When Y<sub>2</sub>MnSi<sub>2</sub> (No. 72) is calculated with DFT (r2SCAN), the ρ is 4.29 g/cm^3, the decomposition energy ΔE<sub>d</sub> (compound minus competing phases) is 160 meV/atom, the cohesive energy (E<sub>coh</sub>) is 4.78 eV atom⁻¹ and the DOS(E<sub>F</sub>) is 0.16 per eV per atom.

When Li2Co3F12 (P1) is calculated with r2SCAN+U, the ρ is 3.79 g/cm^3 and the decomposition energy ΔE<sub>d</sub> (compound minus competing phases) is 44 meV/atom.

We ran DFT (r2SCAN) on ScZrF6 (R-3m) and found that its ρ is 2.99 g/cm^3 and its cohesive energy (E<sub>coh</sub>) is 5.80 eV atom⁻¹.

We ran DFT (r2SCAN) on LaOsAl<sub>2</sub> (No. 63) and found that its ρ is 7.66 g/cm^3, its cohesive energy (E<sub>coh</sub>) is 5.31 eV atom⁻¹ and its DOS(E<sub>F</sub>) is 0.609 per eV per atom.

When Sr4CrSe5 (P21/m) is calculated with r2SCAN+rVV10, the ρ is 4.58 g/cm^3 and the cohesive energy (E<sub>coh</sub>) is 4.50 eV atom⁻¹.

When tin (No. 166) (NSP calculation) is calculated with DFT (r2SCAN), the ρ is 4.79 g/cm^3, the cohesive energy (E<sub>coh</sub>) is 3.10 eV atom⁻¹ and the DOS(E<sub>F</sub>) is 0.00 per eV per atom. In experiments on Sn (I41/amd), the cohesive energy is 301.2 kJ/mol, or 3.122 eV per atom (bulk heat of sublimation). In experiments on Sn (white tin (β, body-centred tetragonal), I41/amd), the density is 7.3 g/cm³.

We ran DFT (r2SCAN) on Na<sub>10</sub>Ba<sub>2</sub>O<sub>7</sub> (No. 8) and found that its ρ is 3.27 g/cm^3, its decomposition energy ΔE<sub>d</sub> (compound minus competing phases) is 48 meV/atom and its cohesive energy (E<sub>coh</sub>) is 3.43 eV atom⁻¹.

When silver(II) fluoride (No. 140) is calculated with DFT (r2SCAN), the ρ is 5.84 g/cm^3 and the cohesive energy (E<sub>coh</sub>) is 2.85 eV atom⁻¹. Experiment gives AgF2 (Pbca) a density of 5.942 g/cm³ (293 K).